{"formula": "AlGa2InAs4", "sg": "Amm2", "case": "-2% uniaxial deformation along [100]", "xc": "r2SCAN meta-GGA", "calculated bandgap [eV]": 0.8}
{"formula": "Co2YP2", "sg": "I4/mmm", "xc": "AM05", "density of electronic states g(E) within roughly 0.2 eV on either side of the Fermi level [states/eV per atom]": 0.533, "near-E_F spin polarization [%]": -15.24, "maximum local spin moment [μ_B]": 0.600}
{"formula": "CdMgO2", "sg": "R-3m", "xc": "r2SCAN meta-GGA", "remark": "without LO-TO splitting", "highest-frequency Γ mode without LO–TO splitting [cm-1]": 518}
{"formula": "RhY2Si2", "sg": "P4/mbm", "xc": "AM05", "atomic volume [Å^3/atom]": 19}